DFT results

* Sc2InGaO6 (Cm), Cl substituting for O (next to 1 Ga), 1 in 18: GGA-PBE lattice constant a 11.91 Å, lattice parameter b 3.266 Å, c-axis length 7.322 Å, mean dopant–nearest-neighbour distance 2.234 Å, change in average atomic volume 7.865 %
* Cu2NI (C2), (100) surface, 4.7 Å film: PET-OMat-S (machine-learned potential) surface formation energy 0.34 J/m²
* Hf2SnSiO8 (I-4m2, #119): HSE06 hybrid DFT calculated electronic band gap 5.31 eV
* In2Al2AsSb3 (Pmm2, #25), neutral As-on-Sb antisite defect (site 1 of 2), vs. pure elements, 32 atoms/cell: GGA-PBE E_f -0.36 eV
* HgZnO2 (P3m1), P substituting for O (4-fold site), 1 in 18: GGA-PBEsol net spin magnetic moment per cell 1.066 Bohr magnetons, maximum local spin moment 0.190 Bohr magnetons
* lithium hydride (Fm-3m, #225), (1 1 0) facet, thickness t = 4.2 Å: GGA-PBE valence band maximum below the vacuum level 4.02 eV
* bismuth tellurium iodide (P3m1, #156): PBE+D3(BJ) effective mass of electrons 0.32 m_0
* IrCo2Ni, (100) slab, ~10 Å thick ({100} of the parent tetragonal lattice), outermost Co replaced by Pt: RPBE vacuum work function 4.61 eV
* Al5GaTe3Se3, two-dimensional structure: GGA-PBEsol enthalpy of formation -0.46 eV atom⁻¹
* HfPtGe2 (Pmn21, #31): PET-MAD-S 1.6 (machine-learned potential) (remark: without LO-TO splitting) highest optical phonon frequency at Γ 243 cm⁻¹
* TaW2 (Fmmm, #69), neutral Ta-on-W antisite defect, tungsten-rich, 36 atoms/cell: PET-MAD-S 1.6 (machine-learned potential) E_f 0.04 eV
* Cd2MnS3 (P3m1, #156), In incorporated on the Cd sublattice (site 2 of 2), 25% In doping: GGA-PBE (remark: not the ground state) lattice constant a 4.126 Å, c-axis length 10.27 Å, ⟨d_NN⟩ (dopant site, 4-fold coordination) 2.674 Å, change in average atomic volume 2.341 %